DFT results

α-P3N5 (space group C2/c, No. 15) by PBE → net magnetic moment 0.00 μB/atom
Mn2Fe3NiAs2 (space group Amm2) by r2SCAN (remark: the magnetic order is undecided) → largest atomic moment 3.79 μB, magnetisation 0.93 T, size of the spin polarisation at Fermi level 17 %, lead of parallel spins over the best other order -32 meV per magnetic atom
Tc2Sm (space group P63/mmc, No. 194) by PBE (remark: 4f moments left out) → net magnetic moment 0.00 μB/atom
U2Y3K4S10 (space group R-3m, No. 166) by r2SCAN (remark: the magnetic order is undecided) → largest atomic moment 2.25 μB, magnetisation 0.11 T, size of the spin polarisation at Fermi level 100 %, lead of parallel spins over the best other order 0.0 meV per magnetic atom
ZrHfBr4 (space group Pmn21, No. 31) by HSE06 → calculated least direct gap 1.07 eV
InIr2Ce2 (space group P4/mbm, No. 127) by r2SCAN → net magnetic moment 0.00 μB/atom
Cd2AuRuH2 (space group P4/mmm, No. 123) by r2SCAN → formation energy 0.03 eV/atom
SrHgO2 (space group P2/c) by HSE06 → calculated least direct gap 4.32 eV
La8C11N22I2 (space group C2/m, No. 12) by r²SCAN+rVV10 → density 4.15 g/cm³, energy above competing phases 13 meV/atom, cohesive energy 6.27 eV/atom
YNa3O3 (space group Pm-3m, No. 221) by r2SCAN → density 3.41 g/cm³, energy above competing phases 20 meV/atom, cohesive energy 4.57 eV/atom
Ga2BaO4 (space group P6322, No. 182) by r2SCAN → volume 15.9 Å³/atom
NbCsTe3 (space group C2221, No. 20), treated as non-magnetic by r²SCAN+rVV10 → volume 35.5 Å³/atom